Calculated properties

formula; space group; case; theory; remark; result
wurtzite GaN; P63mc; P on N's site next to a vacancy of N, charge 0, spin 1/2, about Cs symmetry, nucleus: Ga with 4 N at 1.94 to 1.96 Å, 5.57 Å from the atom with the most spin, mean of 2 alike; PBEsol on HSE06 geometries; -; "⁶⁹Ga quadrupole coupling constant 5.13 MHz; site spin magnetisation (Voronoi-cell integration) 0.006 electrons"
beta-Ga₂O₃; -; N–F defect pair (N_O–F_O), charge +1, spin 1/2, on the O site with 3 Ga at a mean 1.91 Å and the O site with 3 Ga at a mean 1.87 Å, about C1 symmetry, nucleus: Ga with 4 O at 1.83 to 1.89 Å, 3.41 Å from the atom with the most spin; DFT-HSE06; -; "⁶⁹Ga quadrupole coupling constant 19.7 MHz; η 0.55; site spin magnetisation (Voronoi-cell integration) -0.001 electrons; PAW-sphere p spin population of the atom -0.001 electrons"
InGaZnO4; P2/m; vacancy of Ga next to a vacancy of O, Ga and Zn ordered in rows, charge 0, spin 1/2, on the O site with 2 Ga and 2 Zn at a mean 1.99 Å, about C1 symmetry, nucleus: Ga with 5 O at 1.87 to 2.17 Å, 1.88 Å from the atom with the most spin; DFT-HSE06; the sign means little, as η is near 1; "⁶⁹Ga quadrupole coupling constant 6.66 MHz; η 0.99"